A neutral H interstitial in Lu2Te3 (Fddd) (40-atom cell, Te-rich) was studied in vdW-DF2 (remark: doubtful: it includes the strain energy of another functional's geometry), where its formation energy equals 1.40 eV. The (11-20) surface of Ru4Rh3Ni (P-6m2) (5.4 Å film) was studied in HSE, where its calculated band gap equals 0.00 eV. The point defect Zn_Al in Ca2Rh3Al (R-3m, No. 166) (1 out of 4) was studied in r²SCAN, where its substitution energy equals 0.89 eV. The point defect S_P (next to 1 Al and 3 Ga) in Ga2AlBP4 (P3m1, No. 156) (1 out of 16) was studied in LDA (remark: doubtful: it includes the strain energy of another functional's geometry), where its substitution energy equals 0.02 eV. A neutral Al vacancy (site 3 of 3) in InGa3Al3Sb7 (P1) (28-atom cell) was studied in r²SCAN, where its mean outward shift of the defect site's first shell of neighbours equals -0.284 Å and its largest shift of a host atom equals 0.596 Å. the CaScTaIr2 (100) surface (I-4m2, No. 119) (6.5 Å thick film) was studied in LDA, where its calculated band gap equals 0.00 eV. Within r²SCAN, the Mg2Zr2Ti (110) surface (I4/mmm, No. 139) (4.3 Å thick film) is found to have a density of states within about 0.2 eV of the Fermi level of 1.169 states/eV per atom. Within r²SCAN, Al2PBi (I-42d, No. 122) is found to have a volume of 25.5 Å³/atom.